DFT results

lanthanum platinum borocarbide (LaPt2B2C) [I4/mmm], r2SCAN structure by r2SCAN + SOC + Boltzmann transport with a constant relaxation time (remark: the same calculation in r2SCAN missed its lab check on Hall coefficients for a constant mean free path) => ordinary weak-field Hall coefficient at 295 K (negative if electron-like) (field along a) 0.188 ×10⁻¹⁰ m³/C, ordinary weak-field Hall coefficient at 295 K (negative if electron-like) (field along c) -1.56 ×10⁻¹⁰ m³/C, ordinary weak-field Hall coefficient at 295 K (negative if electron-like) (averaged over directions) -0.395 ×10⁻¹⁰ m³/C
A15 Nb3Bi, r2SCAN structure by HSE06 + Boltzmann transport with a constant mean free path (remark: the same calculation in r2SCAN missed its lab check; the mean Hall coefficient's sign depends on the scattering that is assumed) => ordinary weak-field Hall coefficient at 295 K (negative if electron-like) 3.47 ×10⁻¹⁰ m³/C
LuTl3 [Pm-3m], r2SCAN structure by LAK + Boltzmann transport with a constant mean free path (remark: the same calculation in r2SCAN missed its lab check) => ordinary weak-field Hall coefficient at 295 K (negative if electron-like) -0.107 ×10⁻¹⁰ m³/C
LiGe [I4_1/a], r2SCAN structure by LAK + Boltzmann transport with a constant mean free path (remark: the same calculation in r2SCAN missed its lab check; its Fermi surface is small, so slight doping could change this greatly; a component's sign depends on the scattering that is assumed) => ordinary weak-field Hall coefficient at 295 K (negative if electron-like) (field along a) -132 ×10⁻¹⁰ m³/C, ordinary weak-field Hall coefficient at 295 K (negative if electron-like) (field along c) -179 ×10⁻¹⁰ m³/C, ordinary weak-field Hall coefficient at 295 K (negative if electron-like) (averaged over directions) -148 ×10⁻¹⁰ m³/C
LaIr2Ge2 [P4/nmm], r2SCAN structure by HSE06 + Boltzmann transport with a constant relaxation time (remark: the same calculation in r2SCAN missed its lab check on Hall coefficients for a constant mean free path; a component's sign depends on the scattering that is assumed; so anisotropic that a polycrystal's value can lie far from the mean) => ordinary weak-field Hall coefficient at 295 K (negative if electron-like) (field along a) 5.93 ×10⁻¹⁰ m³/C, ordinary weak-field Hall coefficient at 295 K (negative if electron-like) (field along c) -0.204 ×10⁻¹⁰ m³/C, ordinary weak-field Hall coefficient at 295 K (negative if electron-like) (averaged over directions) 3.89 ×10⁻¹⁰ m³/C
ZrPtAl [P-62m], r2SCAN structure by r2SCAN + SOC + Boltzmann transport with a constant mean free path (remark: the same calculation in r2SCAN missed its lab check; so anisotropic that a polycrystal's value can lie far from the mean) => ordinary weak-field Hall coefficient at 295 K (negative if electron-like) (field along a) 4.83 ×10⁻¹⁰ m³/C, ordinary weak-field Hall coefficient at 295 K (negative if electron-like) (field along c) 11.0 ×10⁻¹⁰ m³/C, ordinary weak-field Hall coefficient at 295 K (negative if electron-like) (averaged over directions) 6.90 ×10⁻¹⁰ m³/C
YAlSi [Cmcm], r2SCAN structure, axes a < c < b by PBEsol + Boltzmann transport with a constant mean free path (remark: the same calculation in r2SCAN missed its lab check; the mean Hall coefficient's sign depends on the scattering that is assumed; so anisotropic that a polycrystal's value can lie far from the mean) => ordinary weak-field Hall coefficient at 295 K (negative if electron-like) (field along a) -1.26 ×10⁻¹⁰ m³/C, ordinary weak-field Hall coefficient at 295 K (negative if electron-like) (field along b) 0.083 ×10⁻¹⁰ m³/C, ordinary weak-field Hall coefficient at 295 K (negative if electron-like) (field along c) 5.75 ×10⁻¹⁰ m³/C, ordinary weak-field Hall coefficient at 295 K (negative if electron-like) (averaged over directions) 1.52 ×10⁻¹⁰ m³/C
K2Cu5Te5 [Cmcm], r2SCAN structure, axes a < b < c by HSE06 + Boltzmann transport with a constant relaxation time (remark: the same calculation in r2SCAN missed its lab check on Hall coefficients for a constant mean free path; without dispersion, so weakly bound layers or chains may lie too far apart; a component's sign depends on the scattering that is assumed; may not be converged; so anisotropic that a polycrystal's value can lie far from the mean; numerically unsure, as it hardly conducts in one direction) => ordinary weak-field Hall coefficient at 295 K (negative if electron-like) (field along a) 46.0 ×10⁻¹⁰ m³/C, ordinary weak-field Hall coefficient at 295 K (negative if electron-like) (field along b) 20.2 ×10⁻¹⁰ m³/C, ordinary weak-field Hall coefficient at 295 K (negative if electron-like) (field along c) -8.86 ×10⁻¹⁰ m³/C, ordinary weak-field Hall coefficient at 295 K (negative if electron-like) (averaged over directions) 19.1 ×10⁻¹⁰ m³/C
LuNiB4 [Pbam], r2SCAN structure, axes c < a < b by LAK + Boltzmann transport with a constant mean free path (remark: the same calculation in r2SCAN missed its lab check; the mean Hall coefficient's sign depends on the scattering that is assumed; so anisotropic that a polycrystal's value can lie far from the mean) => ordinary weak-field Hall coefficient at 295 K (negative if electron-like) (field along a) -3.38 ×10⁻¹⁰ m³/C, ordinary weak-field Hall coefficient at 295 K (negative if electron-like) (field along b) -3.59 ×10⁻¹⁰ m³/C, ordinary weak-field Hall coefficient at 295 K (negative if electron-like) (field along c) 3.32 ×10⁻¹⁰ m³/C, ordinary weak-field Hall coefficient at 295 K (negative if electron-like) (averaged over directions) -1.22 ×10⁻¹⁰ m³/C
LuAg2 [I4/mmm], r2SCAN structure by LAK + Boltzmann transport with a constant mean free path (remark: the same calculation in r2SCAN missed its lab check) => ordinary weak-field Hall coefficient at 295 K (negative if electron-like) (field along a) -2.36 ×10⁻¹⁰ m³/C, ordinary weak-field Hall coefficient at 295 K (negative if electron-like) (field along c) 3.15 ×10⁻¹⁰ m³/C, ordinary weak-field Hall coefficient at 295 K (negative if electron-like) (averaged over directions) -0.525 ×10⁻¹⁰ m³/C
PtPb3Bi [P4_2/mnm], r2SCAN structure by LAK + Boltzmann transport with a constant mean free path (remark: the same calculation in r2SCAN missed its lab check; without dispersion, so weakly bound layers or chains may lie too far apart; the mean Hall coefficient's sign depends on the scattering that is assumed) => ordinary weak-field Hall coefficient at 295 K (negative if electron-like) (field along a) 0.450 ×10⁻¹⁰ m³/C, ordinary weak-field Hall coefficient at 295 K (negative if electron-like) (field along c) -1.14 ×10⁻¹⁰ m³/C, ordinary weak-field Hall coefficient at 295 K (negative if electron-like) (averaged over directions) -0.080 ×10⁻¹⁰ m³/C
RbTe2O6 [Fd-3m], r2SCAN structure by PBEsol + Boltzmann transport with a constant relaxation time (remark: the same calculation in r2SCAN missed its lab check on Hall coefficients for a constant mean free path; the mean Hall coefficient's sign depends on the scattering that is assumed) => ordinary weak-field Hall coefficient at 295 K (negative if electron-like) -19.8 ×10⁻¹⁰ m³/C